Compound; System; Method; Remark; Result
α-cristobalite SiO2(101) slab terminated by 4.9 single Si–OH groups per nm² of surface; etch step (*O)3SiBr + HF(g) → (*O)2SiBrF + *OH (HF breaking the Si-O back bond), 1.63 nm² supercell; HSE06-D3(BJ)//r2SCAN+rVV10 with a CCSD(T) cluster correction; r2SCAN+rVV10 missed its lab check on barriers; "activation barrier relative to the adsorbed reactants 1.77 eV; transition-state energy relative to the separated reactants 1.20 eV; reverse barrier 0.41 eV; overall activation energy (maximum energy increase from any state to any subsequent state) 1.77 eV"
otherwise H-covered 4H-SiC(0001); reaction SiH3Cl(g) → SiH3* + Cl* (dissociative adsorption) at two neighbouring top atoms (bare Si and bare Si), 0.98 nm² cell; RPBE//r2SCAN+rVV10; "r2SCAN+rVV10 missed its lab check on barriers; a spin crossing wasn't calculated; its electronic state is in doubt"; "activation barrier relative to the adsorbed state 0.27 eV; transition-state energy relative to the separated reactants 0.43 eV; reverse barrier 2.68 eV; overall activation energy, largest rise from any state to a later one 0.43 eV"
a-Si3N4 slab terminated by NH2 (4.3 nm⁻²) and NH (4.3 nm⁻²); reaction N-H* + Si2Cl6 → N-SiCl3* + SiHCl3, 1.16 nm² surface unit cell; rev-vdW-DF2//r2SCAN+rVV10; "r2SCAN+rVV10 missed its lab check on barriers; a higher saddle may lie on the way; includes a surface proton's move; its edge-sharing tetrahedra may be unusually reactive; one patch of a glass that a learned potential made; the slab has a lower form"; activation energy from the adsorbed state 0.72 eV
unpassivated, adsorbate-free Si(001) surface, 2×1; reaction AsH3(g) → AsH2* + H* (dissociative adsorption) at the two atoms of one dimer (bare Ge and bare Ge), surface cell area 2.36 nm²; HSE06-D3(BJ)//r2SCAN+rVV10; "r2SCAN+rVV10 missed its lab check on barriers; the adsorbed state is at another site"; activation barrier relative to the adsorbed state 0.93 eV